Calculated properties

According to PBEsol, a 5-atom Cu cluster on bare IrO2(110) (lowest form found, unreacted with the surface) (remark: the same calculation in r2SCAN+rVV10 missed its lab check; may include a change of the surface itself; the thin slab distorts) has an energy gain per atom on clustering of isolated adatoms (positive if clustering is favourable) of 0.52 eV, an energy required to detach a single atom from the cluster onto the bare surface as an isolated adatom of 0.46 eV, a ΔE per atom relative to bulk metal of 0.41 eV, a per-atom atomisation energy of the adsorbed cluster into gas-phase atoms, leaving the clean slab of 3.67 eV and a splitting energy into 3-atom + 2-atom adsorbed clusters of 0.62 eV.

At the PBEsol level, the band of the C-C stretch of CH bonded to two C and Ru (the higher in wavenumber of 2 such; 2 modes per cell) at the reacting site before the step O-H* + O-Ru(C5H5)* → (O)2Ru* + CpH (earlier: RuCp2 binds at O-H and loses Cp as CpH) on a-SiO2 terminated by OH at an areal density of 4.1 nm⁻² (slab model with a cell area of 1.5 nm²) (remark: such values missed their lab check in r2SCAN+rVV10; one small patch, and a learned potential made the glass) shows an intensity-weighted average harmonic wavenumber of 1352 1/cm.